DFT (r2SCAN) predicts that GaBNP (space group Pmn21) has a density of 4.449 g/cc, an average distance from each atom to its closest neighbor of 1.772 angstrom, a length of lattice vector a of 3.196 angstrom, a unit-cell edge length b of 5.545 angstrom, a c-axis lattice parameter of 5.288 angstrom and a ⟨dNN⟩ for B of 1.566 angstrom. PBE+D3(BJ) gives P replacing Te (P_Te) (next to 2 Bi and 1 Sb) in Sc2BiSbSe4Te2 (space group P1) (1 of 6 replaced) a substitutional energy of 0.71 eV. CHGNet 0.3.0 (machine-learned potential) gives the (001) surface of HfZrO4 (space group P21/c) (8.0 Å film) a surface energy γ of 1.06 J m-2. PET-MAD-S 1.6 (machine-learned potential) predicts that Ag5PS4ICl (space group Pm) has a cell volume per atom of 22.8 Å^3/atom. DFT (LDA) gives Lu replacing Nd (Lu_Nd) in LaNdH6 (space group R-3m) (1 of 4 replaced) a substitutional energy of -0.15 eV. DFT (LDA) predicts that IrMn (space group P4/mmm) has a magnetic moment per atom of 0.39 Bohr magnetons per atom. DFT-PBE predicts that C replacing N (C_N) (site 4 of 5) in ordered Sc0.4In0.4Ga0.2N (space group Cm) (1 of 15 replaced) has a total spin magnetic moment of the cell of 0.962 Bohr magnetons and a maximum site-projected spin moment of 0.139 Bohr magnetons. hybrid DFT (HSE06) gives a two-dimensional structure of GeSb2Te4 (space group R3m) (1 ML) (remark: doubtful) an IP of 5.35 eV. PET-OMat-S (machine-learned potential) predicts that ordered Cs0.5Rb0.5Cl (space group P4/mmm) has an E_form of -2.10 eV atom⁻¹. LAK gives ordered Al0.5Ga0.5Sb (space group P-4m2) a cell volume per atom of 30.7 Å^3/atom. DFT-PBE predicts that MoNiSi (space group F-43m) has an E_form of 0.02 eV atom⁻¹. RPBE predicts that a neutral Ni vacancy in NiCuAl (space group P3m1) (27-atom cell) has a density of states within about 0.4 eV of the Fermi energy of 0.579 states/eV per atom. DFT-PBEsol predicts that LuInO3(10-11) (space group R-3) (9.2 Å thick layer) has an IP of 5.12 eV. DFT-PBEsol predicts that α-MoB2 (space group P6/mmm) has a density of 7.530 g/cc, an average distance from each atom to its closest neighbor of 1.960 angstrom and an avg. distance from Mo to its 12 NNs of 2.394 angstrom. Experiment gives it a density of 7.78 g/cm³ (AlB2 type, X-ray density). DFT-PBEsol predicts that the (110) surface of chalcopyrite CuAlSe2 (space group I-42d) (5.9 Å film) has an E_vac − E_CBM of 4.87 eV. DFT (r2SCAN) gives InSn (space group P4/mmm) (remark: doubtful: it includes the strain energy of another functional's geometry) an enthalpy of mixing ΔH_mix with respect to pure I4/mmm indium and I4/mmm tin of 4.188 meV atom⁻¹.